Simulation summary

Calculations on Cd2Zn2S3Te (11-20) in P3m1 (10.1 Å thin film) with DFT-PBEsol yield an electron affinity χ of 3.99 eV.

Calculations on Pt2GeSi (010) in P21/m (7.3 Å thin film) with DFT-PBEsol yield a work function Φ of 4.80 eV.

With DFT-HSE06, we obtain for an ultrathin sheet of hafnium tin sulfide HfSnS4 in P2/m (2 layers thick) an IP of 7.19 eV.

With DFT-r2SCAN, we obtain for Mg-site In (InMg) in magnesium zinc oxide MgZnO2 in P3m1 (-1.5% (0001) epitaxial strain, dopant fraction 1/9) (remark: doubtful: it includes the strain energy of another functional's geometry) a ΔE_sub of 4.09 eV.